Simulation summary

| Crystal | Symmetry | System | Functional | Remark | Result |
|---|---|---|---|---|---|
| orthorhombic Si4C3Ge | Pmm2, no. 25 | aluminum substituting for silicon (Al_Si) (next to 2 C), 1 out of 16 | DFT-r2SCAN | - | substitution energy E_sub -1.41 eV |
| strontianite (SrCO3) | Pnma | (001) surface, 12.7 Å film | DFT-r2SCAN | doubtful: it includes the strain energy of another functional's geometry | surface energy per unit area 0.66 J m⁻² |
| BiSb3Te4Se2 | - | two-dimensional structure | DFT-PBE | doubtful | CBM depth below vacuum 4.29 eV |
| orthorhombic AgCa | Cmcm, no. 63 | (001)-oriented surface, 7.0 Å thick film | WC | doubtful: it includes the strain energy of another functional's geometry | surface energy per unit area 0.80 J m⁻² |
| VSe2 (vanadium(IV) selenide) | - | titanium substituting for vanadium (Ti_V) in a sheet, +1.6% in-plane biaxial strain, 1 in 12 substituted | MACE-MPA-0 (machine-learned potential) | not the ground state | substitution energy E_sub -1.18 eV |
| rhombohedral PbMgSeTe | R3m, no. 160 | neutral tellurium vacancy defect (Vac_Te), vs. pure elements, 28 atoms/cell | DFT (LDA) | doubtful: it includes the strain energy of another functional's geometry | E_f 1.92 eV |
| orthorhombic Hg2CoHf3Y3 | Amm2, no. 38 | neutral antisite cobalt on the mercury sublattice (Co_Hg), 27-atom supercell | DFT-PBEsol | - | electronic density of states near the Fermi level (within about 0.4 eV) 1.158 states/eV per atom |
| trigonal GaAl2P2As | P3m1, no. 156 | - | SCAN | doubtful: it includes the strain energy of another functional's geometry | E_f -0.60 eV/atom |
| rhombohedral ordered In0.5Al0.5N | R-3m, no. 166 | (11-20)-oriented surface, 4.6 Å thick film | DFT (LDA) | doubtful: it includes the strain energy of another functional's geometry | surface energy per unit area 2.32 J m⁻² |
| tetragonal ordered In0.25Al0.25Ga0.5As | P-42m, no. 111 | - | DFT-PBE | - | crystal density 4.812 g/cm³; average nearest-neighbor distance ⟨d_NN⟩ 2.516 Å; unit cell dimension a 5.849 Å; c-axis lattice parameter 5.860 Å; mean Ga–neighbor distance (4 nearest neighbors) 2.507 Å; mean Al–neighbor distance (4 nearest neighbors) 2.496 Å |
| WMo2SnTe8 | Pm | sheet, 1 layer | PBE+D3(BJ) | - | cleavage energy E_cl 0.58 J m⁻² |
| trigonal AlB2P3 | P3m1, no. 156 | lead substituting for aluminum (Pb_Al), 1 out of 4 | DFT-PBE | doubtful | net magnetic moment of the simulation cell (spin only) 0.325 μB; largest local spin magnetic moment μ_spin 0.037 μB |
| antiperovskite Ca3GeN | - | - | PET-OMat-S (machine-learned potential) | - | longitudinal sound speed in the polycrystalline material 5.795 km s⁻¹; v_t (polycrystal) 3.479 km s⁻¹; Debye temperature (elastic) 406.2 K |
| GaAlAsSb | R3m | (11-20) surface, 6.3 Å film | DFT (LDA) | doubtful: the gap is so narrow that the bands may be crossed or inverted | theoretical minimum vertical band gap 0.216 eV |
| VNbCN | P3m1 | Pb substituting for Nb, 25% Pb | DFT-PBEsol | - | electronic density of states near the Fermi level (within about 0.4 eV) 0.504 states/eV per atom |
| hexagonal SnNbS2 | P6_3/mmc, no. 194 | indium substituting for tin (In_Sn), 1 out of 8 | DFT-r2SCAN | - | unit cell dimension a 3.342 Å; c-axis lattice parameter 17.46 Å; ⟨d_NN⟩ (dopant site, 2-fold coordination) 2.824 Å; volume change per atom -0.067 % |
| tetragonal ordered Mg0.5Zn0.5Te | P-4m2, no. 115 | arsenic substituting for tellurium (As_Te), 1 out of 16 | PET-OMat-S+D3(BJ) (machine-learned potential) | - | substitution energy E_sub 1.09 eV |
| LaTaO4 | Cmc21 | (010) surface, 22.5 Å film | DFT-PBE | - | E_vac − E_VBM 6.11 eV |
| Co4SiGe3 | R3 | Bi substituting for Si, 1 in 4 | DFT-PBE | - | unit cell dimension a 6.572 Å; c-axis lattice parameter 8.065 Å; ⟨d_NN⟩ (dopant site, 13-fold coordination) 2.788 Å; volume change per atom 4.275 % |
| monoclinic ordered Ga0.4Al0.6Sb | Cm, no. 8 | (11-20)-oriented surface, 8.7 Å thick film | DFT-r2SCAN | - | E_vac − E_VBM 4.96 eV |
| hexagonal NbTa2N3 | P-6, no. 174 | hafnium substituting for niobium (Hf_Nb), 1 out of 6 | DFT-PBE | - | electronic density of states near the Fermi level (within about 0.4 eV) 0.102 states/eV per atom |
| rhombohedral WSSe | R3m, no. 160 | two-dimensional structure, 3-layer-thick film | PBE+D3(BJ) | doubtful | E_vac − E_VBM 5.66 eV |
| Ga3AlP4 | Amm2 | Pb substituting for Ga (site 2 of 2), 1 in 12 | PBE+D3(BJ) | doubtful: it includes the strain energy of another functional's geometry | substitution energy E_sub 2.36 eV |
| Hf2Nb2C2PN | I4/mmm | - | DFT-PBE | - | electronic density of states near the Fermi level (within about 0.4 eV) 0.403 states/eV per atom |